Task: estimate the DFT-r2SCAN result for the 193Ir Mössbauer spectrum of CaIrZn3 (P4/nmm, No. 129).
Answer: isomer shift (IS) at the Ir site relative to Ir metal 0.55 mm/s

Q: What does DFT-r2SCAN give for the 193Ir Mössbauer spectrum of Sr6RuIr2O12 (C2/m)?
A: The isomer shift (IS) at the Ir site relative to Ir metal is -1.23 mm/s.

Q: What does DFT-r2SCAN give for the 193Ir Mössbauer spectrum of Ca2Ru3Ir2B4 (Fmmm, No. 69)?
A: The isomer shift (IS) at the Ir site relative to Ir metal is 0.01 mm/s.

Q: What does DFT-r2SCAN give for the 193Ir Mössbauer spectrum of Ca3IrCu (Pmmn)?
A: The isomer shift (IS) at the Ir site relative to Ir metal is 2.06 mm/s.

Task: estimate the DFT-r2SCAN result for the 193Ir Mössbauer spectrum of Hf2Ni5Ir (Pbam, No. 55).
Answer: isomer shift (IS) at the Ir site relative to Ir metal 1.09 mm/s

Task: estimate the DFT-r2SCAN result for the 193Ir Mössbauer spectrum of Ba3Ir4Ga4 (I-43m, No. 217).
Answer: isomer shift (IS) at the Ir site relative to Ir metal -0.01 mm/s

Task: estimate the DFT-r2SCAN result for the 193Ir Mössbauer spectrum of La2NiIrB2N2 (P-4m2, No. 115).
Answer: isomer shift (IS) at the Ir site relative to Ir metal 1.05 mm/s

Task: estimate the DFT-r2SCAN result for the 193Ir Mössbauer spectrum of TaRuIrZn (F-43m, No. 216).
Answer: isomer shift (IS) at the Ir site relative to Ir metal 0.26 mm/s and iridium quadrupole splitting Δ 0.00 mm/s

Q: What does DFT-r2SCAN give for the 193Ir Mössbauer spectrum of Mg6IrAg2 (P-3m1, No. 164)?
A: The isomer shift (IS) at the Ir site relative to Ir metal is 0.26 mm/s.

Q: What does r2SCAN+rVV10 give for the 193Ir Mössbauer spectrum of La6IrSe3S2 (C2/m)?
A: The isomer shift (IS) at the Ir site relative to Ir metal is 3.69 mm/s.

Q: What does DFT-r2SCAN give for the 193Ir Mössbauer spectrum of La2Rh3IrSn4 (P-4m2, No. 115)?
A: The isomer shift (IS) at the Ir site relative to Ir metal is -0.54 mm/s.

Q: What does DFT-r2SCAN give for the 193Ir Mössbauer spectrum of Y2IrGa2 (C2/m, No. 12)?
A: The isomer shift (IS) at the Ir site relative to Ir metal is 0.65 mm/s.

Task: estimate the DFT-r2SCAN result for the 193Ir Mössbauer spectrum of TaCo4Ir (F-43m, No. 216).
Answer: isomer shift (IS) at the Ir site relative to Ir metal 0.20 mm/s and iridium quadrupole splitting Δ 0.00 mm/s

Task: estimate the DFT-r2SCAN result for the 193Ir Mössbauer spectrum of ErIr3B2 (P6/mmm, No. 191).
Answer: isomer shift (IS) at the Ir site relative to Ir metal 0.03 mm/s

Task: estimate the DFT-r2SCAN result for the 193Ir Mössbauer spectrum of CoIrZnGe (F-43m, No. 216).
Answer: isomer shift (IS) at the Ir site relative to Ir metal -0.40 mm/s

Task: estimate the DFT-r2SCAN result for the 193Ir Mössbauer spectrum of CaIrGa5 (P4/mmm, No. 123).
Answer: isomer shift (IS) at the Ir site relative to Ir metal 0.13 mm/s